Sc₄La₃BiO₁₂ (P1), ε_biax = +1% in the (001) plane; CAM-B3LYP; calculated Eg (direct): 7.657 eV
Pt₅AlGa (P4/mmm); HSE06; density of states within about 0.2 eV of the Fermi energy: 0.530 states/eV per atom
Ga₄Sn₂TeS (I4̄); PBEsol; calculated band gap: 0.0 eV
Cs2GeCl5Br (I4mm), -0.8% uniaxial strain along [110]; PBEsol+D3; E_strained − E_unstrained: 0.111 meV atom⁻¹; uniaxial stress (+ tensile, − compressive): -0.163 GPa
SrAl2Y (Fm-3m); PBEsol; K0: 48 GPa
Lu₂CrO₆ (I4̄2m), shear strain of +4.5% between the [110] and [001] directions; r2SCAN; E_strained − E_unstrained: 2.159 meV atom⁻¹; shearing stress: 1.188 GPa
stannite Ag₂ZnGeS₄; LDA (remark: without LO-TO splitting); ω_max(Γ): 372 cm^-1
Ca₂Pd₃Ga (R3̄m); SevenNet-0 (machine-learned potential); Voigt–Reuss–Hill shear modulus: 25.92 GPa; isotropic Young's modulus in the Voigt–Reuss–Hill (VRH) scheme: 70.95 GPa; elastic tensor component C11: 125.7 GPa; elastic tensor component C12: 67.18 GPa; elastic tensor component C13: 70.04 GPa; elastic tensor component C33: 146.4 GPa
Al₃P₂Sb (I4̄m2), +1% strain applied along the [001] axis; r2SCAN; cell volume per atom: 23 Å³ per atom
Hf3GeO8 (Immm); TM; cell volume per atom: 12 Å³ per atom
CdZn2S3 (I-4m2), +2.25% biaxial strain in the (001) plane; LDA; me*: 0.14 m0
CuBiZrS4 (Imma); SevenNet-0 (machine-learned potential); cell volume per atom: 23 Å³ per atom